Relaxed structures from a DFT study of Fe on Ga's site next to a vacancy of N in GaN (P63mc)

They can include metastable forms and reference structures, such as a clean host or a free molecule. Learned potentials proposed many of the starting structures, and made any amorphous part.

A periodic cell (FeGa149N149, charge +1, net moment 5 μB), relaxed in r2SCAN:
299
Lattice="15.919 0 0 -7.9595 13.7863 0 0 0 15.5531" pbc="T T T"
Ga -0.002 1.839 0
Ga 3.179 1.838 0.003
Ga 6.367 1.847 0.005
Ga 9.555 1.838 0.003
Ga 12.736 1.839 0
Ga -1.593 4.593 0
Ga 1.591 4.594 0
Ga 4.775 4.597 0.001
Ga 7.958 4.597 0.001
Ga 11.143 4.594 0
Ga -3.182 7.347 0.004
Ga -0.003 7.347 0.004
Ga 3.185 7.352 0.001
Ga 6.367 7.353 0
Ga 9.549 7.352 0.001
Ga -4.785 10.107 0.01
Ga 1.6 10.107 0.01
Ga 4.777 10.109 0.002
Ga 7.957 10.109 0.002
Ga -6.37 12.872 0.003
Ga -3.185 12.87 0.001
Ga -0.001 12.869 0.001
Ga 3.185 12.872 0.003
Ga 6.367 12.868 0
N -1.593 10.119 1.932
N -3.174 12.862 1.941
N -0.011 12.862 1.941
N 0 1.837 1.952
N 3.185 1.835 1.952
N 6.367 1.839 1.953
N 9.548 1.835 1.952
N 12.734 1.837 1.952
N -1.593 4.596 1.952
N 1.591 4.595 1.952
N 4.775 4.595 1.953
N 7.959 4.595 1.953
N 11.142 4.595 1.952
N -3.184 7.355 1.952
N -0.001 7.355 1.952
N 3.183 7.353 1.953
N 6.367 7.353 1.953
N 9.551 7.353 1.953
N -4.777 10.109 1.954
N 1.592 10.109 1.954
N 4.775 10.11 1.953
N 7.959 10.11 1.953
N -6.364 12.867 1.952
N 3.179 12.867 1.952
N 6.367 12.867 1.952
Ga 1.59 0.92 2.595
Ga 4.777 0.926 2.594
Ga 7.957 0.926 2.594
Ga 11.144 0.92 2.595
Ga 14.326 0.919 2.593
Ga -0.001 3.676 2.593
Ga 3.183 3.678 2.593
Ga 6.367 3.681 2.595
Ga 9.55 3.678 2.593
Ga 12.735 3.676 2.593
Ga -1.593 6.432 2.595
Ga 1.593 6.432 2.594
Ga 4.776 6.434 2.593
Ga 7.958 6.434 2.593
Ga 11.141 6.432 2.594
Ga -3.191 9.188 2.593
Ga 0.006 9.188 2.593
Ga 3.188 9.188 2.596
Ga 6.367 9.19 2.594
Ga 9.546 9.188 2.596
Ga -4.781 11.944 2.594
Ga 1.596 11.944 2.594
Ga 4.776 11.948 2.594
Ga 7.958 11.948 2.594
Ga -1.593 11.951 2.605
N 1.592 0.919 4.546
N 4.776 0.916 4.543
N 7.958 0.916 4.543
N 11.142 0.919 4.546
N 14.326 0.919 4.545
N -0.001 3.676 4.545
N 3.183 3.675 4.545
N 6.367 3.675 4.546
N 9.55 3.675 4.545
N 12.734 3.676 4.545
N -1.593 6.434 4.545
N 1.591 6.434 4.545
N 4.775 6.434 4.545
N 7.959 6.434 4.545
N 11.143 6.434 4.545
N -3.183 9.192 4.543
N -0.003 9.192 4.543
N 3.182 9.191 4.547
N 6.367 9.191 4.546
N 9.552 9.191 4.547
N -4.773 11.949 4.543
N -1.593 11.947 4.548
N 1.588 11.949 4.543
N 4.774 11.948 4.545
N 7.96 11.948 4.545
Ga -0.001 1.838 5.185
Ga 3.182 1.839 5.185
Ga 6.367 1.839 5.186
Ga 9.552 1.839 5.185
Ga 12.735 1.838 5.185
Ga -1.593 4.594 5.185
Ga 1.591 4.595 5.185
Ga 4.775 4.596 5.185
Ga 7.959 4.596 5.185
Ga 11.143 4.595 5.185
Ga -3.185 7.351 5.186
Ga -0.001 7.351 5.186
Ga 3.183 7.352 5.186
Ga 6.367 7.353 5.185
Ga 9.55 7.352 5.186
Ga -4.777 10.11 5.186
Ga -1.593 10.107 5.189
Ga 1.592 10.11 5.186
Ga 4.776 10.11 5.186
Ga 7.958 10.11 5.186
Ga -6.369 12.868 5.185
Ga -3.186 12.868 5.19
Ga 0.001 12.868 5.19
Ga 3.184 12.868 5.185
Ga 6.367 12.868 5.185
N 0 1.838 7.138
N 3.184 1.837 7.138
N 6.367 1.837 7.139
N 9.55 1.837 7.138
N 12.734 1.838 7.138
N -1.593 4.596 7.138
N 1.591 4.595 7.138
N 4.775 4.595 7.138
N 7.959 4.595 7.138
N 11.143 4.595 7.138
N -3.184 7.354 7.139
N -0.001 7.354 7.139
N 3.183 7.353 7.138
N 6.367 7.353 7.138
N 9.551 7.353 7.138
N -4.775 10.111 7.14
N -1.593 10.11 7.141
N 1.59 10.111 7.14
N 4.775 10.11 7.138
N 7.959 10.11 7.138
N -6.367 12.867 7.139
N -3.184 12.867 7.142
N -0.001 12.867 7.142
N 3.182 12.867 7.139
N 6.367 12.867 7.138
Ga 1.591 0.92 7.776
Ga 4.774 0.921 7.778
Ga 7.959 0.921 7.778
Ga 11.143 0.92 7.776
Ga 14.326 0.919 7.776
Ga -0.001 3.676 7.776
Ga 3.183 3.677 7.776
Ga 6.367 3.678 7.775
Ga 9.551 3.677 7.776
Ga 12.735 3.676 7.776
Ga -1.593 6.433 7.776
Ga 1.592 6.433 7.776
Ga 4.775 6.434 7.776
Ga 7.958 6.434 7.776
Ga 11.142 6.433 7.776
Ga -3.185 9.19 7.778
Ga 0 9.19 7.778
Ga 3.184 9.19 7.776
Ga 6.367 9.19 7.776
Ga 9.549 9.19 7.776
Ga -4.778 11.948 7.778
Ga -1.593 11.948 7.776
Ga 1.593 11.948 7.778
Ga 4.776 11.948 7.776
Ga 7.958 11.948 7.776
N 1.592 0.919 9.731
N 4.775 0.918 9.736
N 7.958 0.918 9.736
N 11.142 0.919 9.731
N 14.326 0.919 9.73
N -0.001 3.676 9.73
N 3.183 3.676 9.73
N 6.367 3.677 9.73
N 9.551 3.676 9.73
N 12.734 3.676 9.73
N -1.593 6.434 9.731
N 1.591 6.434 9.73
N 4.775 6.434 9.73
N 7.959 6.434 9.73
N 11.143 6.434 9.73
N -3.183 9.192 9.737
N -0.002 9.192 9.737
N 3.183 9.191 9.73
N 6.367 9.191 9.73
N 9.551 9.191 9.73
N -4.775 11.949 9.736
N -1.593 11.949 9.738
N 1.589 11.949 9.736
N 4.774 11.948 9.731
N 7.959 11.948 9.731
Ga -0.002 1.839 10.367
Ga 3.18 1.84 10.367
Ga 6.367 1.843 10.367
Ga 9.553 1.84 10.367
Ga 12.736 1.839 10.367
Ga -1.593 4.594 10.367
Ga 1.591 4.595 10.367
Ga 4.775 4.597 10.367
Ga 7.959 4.597 10.367
Ga 11.143 4.595 10.367
Ga -3.185 7.349 10.367
Ga -0.001 7.349 10.367
Ga 3.184 7.352 10.367
Ga 6.367 7.353 10.367
Ga 9.55 7.352 10.367
Ga -4.78 10.108 10.367
Ga -1.593 10.11 10.362
Ga 1.594 10.108 10.367
Ga 4.776 10.11 10.367
Ga 7.958 10.11 10.367
Ga -6.371 12.869 10.367
Ga -3.185 12.869 10.362
Ga 0 12.869 10.362
Ga 3.186 12.869 10.367
Ga 6.367 12.868 10.367
N 0 1.838 12.322
N 3.184 1.837 12.323
N 6.367 1.84 12.323
N 9.55 1.837 12.323
N 12.734 1.838 12.322
N -1.593 4.595 12.322
N 1.591 4.596 12.322
N 4.775 4.596 12.321
N 7.959 4.596 12.321
N 11.143 4.596 12.322
N -3.183 7.354 12.324
N -0.002 7.354 12.324
N 3.182 7.353 12.322
N 6.367 7.353 12.322
N 9.551 7.353 12.322
N -4.777 10.11 12.324
N -1.593 10.117 12.345
N 1.591 10.11 12.324
N 4.775 10.11 12.322
N 7.959 10.11 12.322
N -6.366 12.867 12.324
N -3.18 12.866 12.34
N -0.005 12.866 12.34
N 3.181 12.867 12.324
N 6.367 12.867 12.322
Ga -1.593 11.953 12.929
Ga 1.589 0.92 12.959
Ga 4.776 0.931 12.957
Ga 7.958 0.931 12.957
Ga 11.144 0.92 12.959
Ga 14.326 0.919 12.96
Ga -0.001 3.676 12.96
Ga 3.183 3.679 12.959
Ga 6.367 3.682 12.959
Ga 9.551 3.679 12.959
Ga 12.735 3.676 12.96
Ga -1.593 6.43 12.959
Ga 1.593 6.432 12.959
Ga 4.776 6.434 12.959
Ga 7.958 6.434 12.959
Ga 11.141 6.432 12.959
Ga -3.194 9.185 12.956
Ga 0.009 9.185 12.956
Ga 3.188 9.188 12.96
Ga 6.367 9.19 12.959
Ga 9.546 9.188 12.96
Ga -4.784 11.943 12.957
Ga 1.599 11.943 12.957
Ga 4.776 11.947 12.959
Ga 7.957 11.947 12.959
N 1.594 0.918 14.913
N 4.787 0.905 14.912
N 7.947 0.905 14.912
N 11.139 0.918 14.913
N 14.326 0.918 14.913
N 0 3.676 14.913
N 3.187 3.671 14.914
N 6.367 3.675 14.913
N 9.547 3.671 14.914
N 12.734 3.676 14.913
N -1.593 6.437 14.913
N 1.589 6.436 14.914
N 4.774 6.434 14.913
N 7.959 6.434 14.913
N 11.144 6.436 14.914
N -3.179 9.207 14.914
N -0.006 9.207 14.914
N 3.182 9.192 14.914
N 6.367 9.191 14.913
N 9.552 9.192 14.914
N -4.757 11.944 14.913
N 1.571 11.944 14.913
N 4.769 11.948 14.914
N 7.965 11.948 14.914
Fe -1.593 10.118 15.546

A periodic cell (FeGa149N149, net moment 4 μB), relaxed in r2SCAN:
299
Lattice="15.919 0 0 -7.9595 13.7863 0 0 0 15.5531" pbc="T T T"
Ga 6.37 1.84 -0.001
Ga 9.552 1.84 0
Ga 12.738 1.843 -0.001
Ga 7.96 4.596 -0.001
Ga -3.184 7.354 -0.001
Ga 3.186 7.355 -0.001
Ga 6.368 7.353 -0.001
Ga 9.551 7.353 -0.001
Ga -4.775 10.11 -0.001
Ga -1.592 10.11 -0.002
Ga 1.593 10.111 -0.001
Ga 4.777 10.11 0
Ga 0.001 12.868 -0.001
Ga 3.186 12.869 0
Ga 6.373 12.868 -0.001
Fe -0.014 1.832 0.185
N 3.161 1.838 1.95
N 1.579 4.576 1.95
N 6.359 1.837 1.954
N 9.554 1.839 1.956
N 12.749 1.843 1.959
N -1.603 4.596 1.951
N 4.771 4.593 1.952
N 7.956 4.594 1.954
N 11.138 4.596 1.953
N 3.178 7.347 1.954
N -3.185 7.352 1.954
N -0.002 7.352 1.951
N 6.364 7.351 1.954
N 9.549 7.352 1.953
N -4.778 10.11 1.954
N -1.592 10.11 1.953
N 1.592 10.11 1.954
N 4.777 10.113 1.956
N 7.957 10.106 1.953
N -6.373 12.858 1.951
N -3.186 12.867 1.951
N 0 12.868 1.954
N 3.186 12.869 1.955
N 6.378 12.879 1.959
Ga 1.53 0.931 2.527
Ga -0.023 3.618 2.53
Ga 4.763 0.915 2.591
Ga 7.956 0.919 2.593
Ga 11.144 0.917 2.597
Ga 14.346 0.932 2.586
Ga 3.179 3.674 2.588
Ga 6.363 3.676 2.592
Ga 9.548 3.678 2.594
Ga 12.728 3.684 2.592
Ga -1.591 6.435 2.593
Ga 1.581 6.425 2.591
Ga 4.773 6.431 2.592
Ga 7.957 6.433 2.592
Ga 11.141 6.434 2.592
Ga -3.184 9.191 2.592
Ga 0 9.191 2.591
Ga 3.182 9.189 2.593
Ga 6.367 9.188 2.594
Ga 9.551 9.19 2.592
Ga -4.774 11.949 2.593
Ga -1.593 11.949 2.591
Ga 1.592 11.948 2.593
Ga 7.962 11.94 2.592
Ga 4.774 11.952 2.597
N 1.573 0.923 4.502
N 4.77 0.918 4.542
N 7.957 0.919 4.546
N 11.144 0.919 4.547
N 14.333 0.923 4.531
N -0.006 3.659 4.504
N 3.181 3.675 4.539
N 6.365 3.676 4.545
N 9.549 3.676 4.547
N 12.73 3.677 4.544
N -1.592 6.432 4.545
N 1.587 6.43 4.542
N 4.773 6.432 4.545
N 7.958 6.433 4.546
N 11.142 6.433 4.546
N -3.185 9.191 4.546
N -0.001 9.19 4.545
N 3.182 9.19 4.546
N 6.366 9.19 4.547
N 9.55 9.19 4.546
N -4.778 11.949 4.544
N -1.593 11.948 4.545
N 1.592 11.949 4.546
N 4.775 11.95 4.547
N 7.957 11.944 4.543
Ga 0.002 1.839 5.186
Ga 3.172 1.836 5.165
Ga 6.363 1.838 5.183
Ga 9.549 1.839 5.186
Ga 12.733 1.842 5.181
Ga -1.591 4.591 5.17
Ga 1.584 4.588 5.166
Ga 4.772 4.594 5.184
Ga 7.956 4.595 5.185
Ga 11.14 4.597 5.187
Ga 3.181 7.35 5.183
Ga -3.185 7.352 5.185
Ga -0.002 7.352 5.185
Ga 6.365 7.351 5.185
Ga 9.55 7.352 5.185
Ga -4.777 10.11 5.185
Ga -1.593 10.11 5.184
Ga 1.591 10.11 5.185
Ga 4.774 10.108 5.186
Ga 7.959 10.107 5.187
Ga -6.372 12.872 5.17
Ga -3.186 12.867 5.184
Ga -0.001 12.867 5.185
Ga 3.182 12.867 5.189
Ga 6.37 12.864 5.181
N -0.001 1.838 7.134
N 3.177 1.835 7.123
N 6.365 1.837 7.136
N 9.551 1.838 7.139
N 12.737 1.837 7.133
N -1.59 4.592 7.127
N 1.586 4.591 7.123
N 4.772 4.594 7.136
N 7.958 4.595 7.138
N 11.144 4.594 7.139
N -3.184 7.352 7.138
N -0.001 7.352 7.137
N 3.181 7.351 7.136
N 6.366 7.352 7.138
N 9.55 7.353 7.138
N -4.777 10.111 7.137
N -1.592 10.11 7.137
N 1.591 10.11 7.138
N 4.775 10.111 7.139
N 7.958 10.111 7.139
N -6.37 12.872 7.126
N -3.185 12.867 7.137
N -0.001 12.867 7.138
N 3.184 12.868 7.14
N 6.367 12.871 7.133
Ga 1.59 0.919 7.778
Ga 4.77 0.92 7.773
Ga 7.958 0.919 7.777
Ga 11.144 0.92 7.779
Ga 14.327 0.92 7.78
Ga -0.001 3.676 7.778
Ga 3.178 3.673 7.77
Ga 6.365 3.676 7.776
Ga 9.55 3.676 7.778
Ga 12.738 3.676 7.777
Ga -1.592 6.43 7.775
Ga 1.59 6.429 7.773
Ga 4.773 6.432 7.776
Ga 7.958 6.433 7.777
Ga 11.143 6.434 7.778
Ga -3.184 9.191 7.777
Ga -0.001 9.19 7.777
Ga 3.183 9.19 7.777
Ga 6.367 9.191 7.778
Ga 9.551 9.191 7.777
Ga -1.593 11.948 7.777
Ga 1.591 11.948 7.779
Ga 4.777 11.949 7.779
Ga -4.779 11.95 7.774
Ga 7.96 11.951 7.776
N 1.59 0.92 9.729
N 4.772 0.921 9.727
N 7.96 0.92 9.73
N 11.147 0.921 9.733
N 14.329 0.921 9.731
N 0 3.674 9.729
N 3.18 3.675 9.726
N 6.367 3.677 9.728
N 9.552 3.677 9.73
N 12.738 3.675 9.731
N -1.592 6.43 9.729
N 1.591 6.43 9.727
N 4.775 6.433 9.728
N 7.959 6.434 9.73
N 11.143 6.433 9.73
N -3.184 9.191 9.729
N 0 9.191 9.73
N 3.184 9.191 9.73
N 6.367 9.192 9.73
N 9.551 9.192 9.73
N -1.593 11.949 9.73
N 1.593 11.949 9.731
N -4.779 11.951 9.728
N 4.779 11.951 9.733
N 7.959 11.952 9.731
Ga 0.001 1.839 10.38
Ga 3.18 1.838 10.374
Ga 6.366 1.838 10.368
Ga 9.552 1.838 10.37
Ga 12.74 1.838 10.379
Ga -1.588 4.593 10.377
Ga 1.589 4.593 10.374
Ga 4.773 4.594 10.366
Ga 7.959 4.595 10.369
Ga 11.145 4.595 10.369
Ga -3.183 7.352 10.368
Ga 0 7.351 10.368
Ga 3.183 7.352 10.368
Ga 6.367 7.353 10.369
Ga 9.551 7.353 10.369
Ga -4.776 10.112 10.368
Ga -1.592 10.11 10.369
Ga 1.592 10.11 10.37
Ga 4.776 10.111 10.37
Ga 7.959 10.112 10.369
Ga -6.368 12.872 10.376
Ga -3.186 12.869 10.368
Ga 0 12.868 10.37
Ga 3.185 12.868 10.372
Ga 6.369 12.873 10.379
N 0.001 1.839 12.329
N 3.18 1.838 12.327
N 6.368 1.838 12.321
N 9.554 1.838 12.323
N 12.744 1.836 12.334
N -1.587 4.592 12.329
N 1.589 4.593 12.327
N 4.776 4.596 12.319
N 7.96 4.596 12.322
N 11.145 4.595 12.322
N -3.183 7.353 12.321
N 0.001 7.353 12.321
N 3.184 7.353 12.321
N 6.368 7.354 12.322
N 9.552 7.353 12.322
N -4.775 10.111 12.321
N -1.592 10.111 12.322
N 1.593 10.111 12.323
N 4.777 10.113 12.323
N 7.96 10.112 12.322
N -6.368 12.874 12.329
N -3.184 12.868 12.321
N 0.001 12.868 12.323
N 3.185 12.869 12.325
N 6.37 12.876 12.334
Ga 1.584 0.927 12.997
Ga 4.774 0.921 12.961
Ga 7.96 0.92 12.961
Ga 11.147 0.921 12.965
Ga 14.342 0.928 12.998
Ga 0.002 3.666 12.997
Ga 3.184 3.677 12.961
Ga 6.367 3.677 12.959
Ga 9.552 3.677 12.961
Ga 12.738 3.678 12.964
Ga -1.59 6.432 12.962
Ga 1.592 6.432 12.962
Ga 4.776 6.434 12.959
Ga 7.96 6.434 12.96
Ga 11.144 6.434 12.96
Ga -3.184 9.191 12.96
Ga 0 9.191 12.961
Ga 3.185 9.191 12.961
Ga 6.368 9.192 12.961
Ga 9.552 9.192 12.96
Ga -1.592 11.949 12.96
Ga 1.593 11.949 12.962
Ga -4.777 11.951 12.962
Ga 4.779 11.951 12.965
Ga 7.962 11.95 12.964
N 1.61 0.919 14.941
N 4.786 0.92 14.915
N 7.962 0.92 14.915
N 11.142 0.922 14.92
N 0.009 3.691 14.941
N 3.19 3.68 14.913
N 6.37 3.678 14.913
N 9.552 3.678 14.915
N 12.734 3.68 14.916
N -1.595 6.44 14.915
N 1.598 6.443 14.915
N 4.778 6.435 14.914
N 7.96 6.434 14.914
N 11.143 6.435 14.914
N -3.184 9.191 14.914
N 0.001 9.192 14.914
N 3.186 9.193 14.915
N 6.369 9.191 14.915
N 9.552 9.19 14.914
N -4.772 11.943 14.915
N -1.59 11.949 14.914
N 1.594 11.95 14.916
N 4.777 11.946 14.92
N 7.962 11.946 14.916
N 14.328 0.919 14.959
Ga 3.185 1.838 15.544
Ga -1.584 4.594 15.547
Ga 1.592 4.597 15.545
Ga 0 7.352 15.549
Ga -6.365 12.876 15.547
Ga -3.184 12.868 15.549
Ga 4.777 4.596 15.55
Ga 11.144 4.598 15.551
Ga 7.961 10.11 15.551

A periodic cell (FeGa149N149, charge -1, net moment 3 μB), relaxed in r2SCAN:
299
Lattice="15.919 0 0 -7.9595 13.7863 0 0 0 15.5531" pbc="T T T"
Ga 3.171 1.834 0.001
Ga 6.365 1.838 0.001
Ga 9.551 1.838 0.001
Ga 12.745 1.834 0.001
Ga -1.584 4.588 0.001
Ga 1.582 4.588 0.001
Ga 4.772 4.594 0
Ga 7.958 4.595 0
Ga 11.145 4.594 0
Ga -3.184 7.352 0.001
Ga 3.182 7.352 0.001
Ga 6.366 7.353 0
Ga 9.551 7.353 0
Ga -4.777 10.111 0.001
Ga -1.594 10.11 -0.001
Ga 1.591 10.11 -0.001
Ga 4.775 10.111 0.001
Ga 7.958 10.113 0
Ga -6.371 12.879 0.001
Ga -0.001 12.868 -0.001
Ga 6.368 12.879 0.001
Fe -0.001 1.838 0.476
N 3.199 1.845 1.954
N 6.368 1.838 1.955
N 9.548 1.838 1.955
N 12.718 1.845 1.954
N -1.607 4.606 1.954
N 1.604 4.606 1.954
N 4.781 4.599 1.953
N 7.958 4.596 1.955
N 11.135 4.599 1.953
N -3.186 7.355 1.955
N -0.001 7.356 1.953
N 3.183 7.355 1.955
N 6.366 7.353 1.955
N 9.55 7.353 1.955
N -4.776 10.109 1.955
N -1.593 10.11 1.954
N 1.59 10.11 1.954
N 4.773 10.109 1.955
N 7.958 10.102 1.953
N -6.366 12.85 1.954
N -3.183 12.866 1.953
N -0.001 12.867 1.954
N 3.18 12.866 1.953
N 6.364 12.85 1.954
Ga 1.51 0.966 2.469
Ga 14.406 0.966 2.469
Ga -0.001 3.584 2.469
Ga 4.77 0.917 2.592
Ga 7.958 0.92 2.593
Ga 11.147 0.917 2.592
Ga 3.184 3.677 2.583
Ga 6.366 3.676 2.592
Ga 9.551 3.676 2.592
Ga 12.733 3.677 2.583
Ga -1.589 6.431 2.592
Ga 1.587 6.431 2.592
Ga 4.774 6.434 2.592
Ga 7.958 6.434 2.592
Ga 11.143 6.434 2.592
Ga -3.185 9.191 2.593
Ga -0.001 9.19 2.591
Ga 3.183 9.191 2.593
Ga 6.366 9.192 2.592
Ga 9.55 9.192 2.592
Ga -1.594 11.949 2.591
Ga 1.591 11.949 2.591
Ga 7.958 11.947 2.583
Ga -4.778 11.953 2.592
Ga 4.775 11.953 2.592
N 1.576 0.928 4.477
N 4.774 0.917 4.546
N 7.958 0.919 4.548
N 11.142 0.917 4.546
N 14.34 0.928 4.477
N -0.001 3.66 4.477
N 3.186 3.678 4.539
N 6.366 3.676 4.547
N 9.55 3.676 4.547
N 12.731 3.678 4.539
N -1.592 6.435 4.546
N 1.589 6.435 4.546
N 4.774 6.434 4.547
N 7.958 6.434 4.547
N 11.142 6.434 4.547
N -3.185 9.191 4.548
N -0.001 9.191 4.547
N 3.183 9.191 4.548
N 6.366 9.191 4.547
N 9.55 9.191 4.547
N -4.775 11.949 4.546
N -1.593 11.948 4.547
N 1.59 11.948 4.547
N 4.773 11.949 4.546
N 7.958 11.945 4.539
Ga -0.001 1.838 5.153
Ga 3.166 1.834 5.151
Ga 6.363 1.838 5.184
Ga 9.553 1.838 5.184
Ga 12.751 1.834 5.151
Ga -1.581 4.583 5.151
Ga 1.578 4.583 5.151
Ga 4.771 4.594 5.183
Ga 7.958 4.595 5.184
Ga 11.146 4.593 5.183
Ga -3.183 7.35 5.184
Ga -0.001 7.351 5.184
Ga 3.18 7.35 5.184
Ga 6.366 7.353 5.184
Ga 9.551 7.353 5.184
Ga -4.778 10.113 5.184
Ga -1.593 10.11 5.185
Ga 1.591 10.11 5.185
Ga 4.775 10.113 5.184
Ga 7.958 10.114 5.183
Ga -6.373 12.884 5.151
Ga -3.186 12.868 5.184
Ga -0.001 12.867 5.185
Ga 3.184 12.868 5.184
Ga 6.371 12.884 5.151
N -0.001 1.838 7.116
N 3.176 1.836 7.117
N 6.365 1.838 7.139
N 9.552 1.838 7.139
N 12.74 1.836 7.117
N -1.588 4.591 7.117
N 1.585 4.591 7.117
N 4.772 4.594 7.138
N 7.958 4.595 7.139
N 11.145 4.594 7.138
N -3.184 7.352 7.139
N -0.001 7.352 7.139
N 3.181 7.352 7.139
N 6.366 7.353 7.139
N 9.55 7.353 7.139
N -4.777 10.112 7.139
N -1.593 10.11 7.139
N 1.59 10.11 7.139
N 4.775 10.112 7.139
N 7.958 10.113 7.138
N -6.37 12.874 7.117
N -3.186 12.868 7.139
N -0.001 12.867 7.139
N 3.183 12.868 7.139
N 6.367 12.874 7.117
Ga 1.586 0.922 7.769
Ga 4.766 0.923 7.772
Ga 7.958 0.92 7.777
Ga 11.151 0.923 7.772
Ga 14.33 0.922 7.769
Ga -0.001 3.671 7.769
Ga 3.174 3.672 7.768
Ga 6.364 3.676 7.776
Ga 9.552 3.676 7.776
Ga 12.742 3.672 7.768
Ga -1.592 6.425 7.772
Ga 1.589 6.425 7.772
Ga 4.773 6.432 7.776
Ga 7.958 6.434 7.777
Ga 11.143 6.432 7.776
Ga -3.186 9.191 7.777
Ga -0.001 9.189 7.778
Ga 3.183 9.191 7.777
Ga 6.367 9.193 7.776
Ga 9.549 9.193 7.776
Ga -1.595 11.949 7.778
Ga 1.592 11.949 7.778
Ga -4.784 11.954 7.772
Ga 4.782 11.954 7.772
Ga 7.958 11.958 7.768
N 1.586 0.922 9.724
N 4.768 0.922 9.729
N 7.958 0.92 9.73
N 11.149 0.922 9.729
N 14.33 0.922 9.724
N -0.001 3.671 9.724
N 3.176 3.673 9.727
N 6.365 3.677 9.729
N 9.551 3.677 9.729
N 12.74 3.673 9.727
N -1.593 6.426 9.729
N 1.59 6.426 9.729
N 4.774 6.433 9.729
N 7.958 6.434 9.73
N 11.142 6.433 9.729
N -3.186 9.191 9.73
N -0.001 9.19 9.731
N 3.183 9.191 9.73
N 6.367 9.192 9.729
N 9.549 9.192 9.729
N -1.594 11.949 9.731
N 1.592 11.949 9.731
N -4.783 11.952 9.729
N 4.78 11.952 9.729
N 7.958 11.955 9.727
Ga -0.001 1.838 10.388
Ga 3.171 1.836 10.383
Ga 6.362 1.838 10.369
Ga 9.554 1.838 10.369
Ga 12.745 1.836 10.383
Ga -1.585 4.587 10.383
Ga 1.583 4.587 10.383
Ga 4.769 4.592 10.368
Ga 7.958 4.595 10.369
Ga 11.148 4.592 10.368
Ga -3.183 7.35 10.369
Ga -0.001 7.348 10.369
Ga 3.18 7.35 10.369
Ga 6.365 7.353 10.369
Ga 9.551 7.353 10.369
Ga -4.778 10.114 10.369
Ga -1.594 10.11 10.37
Ga 1.591 10.11 10.37
Ga 4.776 10.114 10.369
Ga 7.958 10.117 10.368
Ga -6.372 12.878 10.383
Ga -3.189 12.87 10.369
Ga -0.001 12.868 10.37
Ga 3.187 12.87 10.369
Ga 6.37 12.878 10.383
N -0.001 1.838 12.332
N 3.169 1.834 12.336
N 6.364 1.838 12.321
N 9.552 1.838 12.321
N 12.747 1.834 12.336
N -1.583 4.586 12.336
N 1.58 4.586 12.336
N 4.773 4.595 12.32
N 7.958 4.595 12.322
N 11.144 4.595 12.32
N -3.183 7.351 12.321
N -0.001 7.352 12.321
N 3.181 7.351 12.321
N 6.366 7.353 12.322
N 9.55 7.353 12.322
N -4.777 10.112 12.321
N -1.593 10.11 12.322
N 1.591 10.11 12.322
N 4.775 10.112 12.321
N 7.958 10.112 12.32
N -6.372 12.881 12.336
N -3.186 12.868 12.321
N -0.001 12.867 12.322
N 3.183 12.868 12.321
N 6.369 12.881 12.336
Ga 1.565 0.934 13.042
Ga 4.766 0.921 12.966
Ga 7.958 0.921 12.962
Ga 11.15 0.921 12.966
Ga 14.352 0.934 13.042
Ga -0.001 3.646 13.042
Ga 3.178 3.674 12.969
Ga 6.364 3.676 12.961
Ga 9.552 3.676 12.961
Ga 12.738 3.674 12.969
Ga -1.591 6.426 12.966
Ga 1.588 6.426 12.966
Ga 4.773 6.432 12.961
Ga 7.958 6.434 12.962
Ga 11.144 6.432 12.961
Ga -3.186 9.19 12.962
Ga -0.001 9.188 12.962
Ga 3.184 9.19 12.962
Ga 6.367 9.193 12.961
Ga 9.55 9.193 12.961
Ga -1.595 11.95 12.962
Ga 1.593 11.95 12.962
Ga -4.783 11.954 12.966
Ga 4.78 11.954 12.966
Ga 7.958 11.954 12.969
N 4.783 0.92 14.915
N 7.958 0.92 14.914
N 11.134 0.92 14.915
N 3.188 3.68 14.915
N 6.368 3.677 14.914
N 9.548 3.677 14.914
N 12.728 3.68 14.915
N -1.598 6.441 14.915
N 1.595 6.441 14.915
N 4.776 6.435 14.914
N 7.958 6.434 14.915
N 11.14 6.435 14.914
N -3.186 9.191 14.914
N -0.001 9.192 14.915
N 3.183 9.191 14.914
N 6.366 9.189 14.914
N 9.55 9.189 14.914
N -4.773 11.941 14.915
N -1.593 11.948 14.915
N 1.59 11.948 14.915
N 4.771 11.941 14.915
N 7.958 11.942 14.915
N 1.583 0.923 14.982
N 14.333 0.923 14.982
N -0.001 3.668 14.982
Ga -0.001 7.348 15.551
Ga -3.189 12.87 15.551
Ga 3.186 12.87 15.551
